Calculated properties

[PBEsol ΔSCF on r2SCAN+rVV10 geometries] α-cristobalite SiO2(101) with 4.9 Q³ silanols/nm², C atom (in C6H6N; bonded to N and 2 C) of the adsorbed product of the step OH* + aniline → NHPh* + H2O, coverage 0.61 per nm² (remark: not checked against measurements; the product may have lower forms): core-level C 1s binding-energy shift (relative to C bonded to N and 2 C in gaseous aniline) = 0.04 eV